compound, space group, theory, result
Rb2AgBrCl3, "Amm2, #38", r²SCAN+rVV10, valence-band separation Ev1 − Ev2 within the VBM spin channel 0.74 eV
Nb2FeRh9, "P4/mmm, #123", r²SCAN, unscreened plasma frequency 5.06 eV; square root of the mean-square Fermi velocity 4.80 ×10⁵ m/s; ρ0λ product 9.84 ×10⁻¹⁶ Ω m²; minimum plasma energy ħω_p 4.32 eV; Drude plasma energy (maximum over directions) 5.39 eV; ρλ along the most favorable axis 8.68 ×10⁻¹⁶ Ω m²
Sc4NiCu2Al, "R-3m, #166", r²SCAN, absolute value of the nuclear quadrupole coupling constant of copper 1.63 MHz; highest-frequency Cu NQR line 0.814 MHz; electric field gradient Vzz at Al -0.77 ×10²¹ V/m²; Al quadrupolar asymmetry parameter ηQ 0.00; absolute value of the nuclear quadrupole coupling constant of aluminum 2.72 MHz; highest-frequency Al NQR line 0.815 MHz
PdI2Br, "Pmmn, #59", r²SCAN+rVV10, Pd 4d partial density of states at the Fermi level per eV per Pd atom 0.64; I 5p partial density of states at the Fermi level per eV per I atom 0.91; Br 4p partial density of states at the Fermi level per eV per Br atom 0.39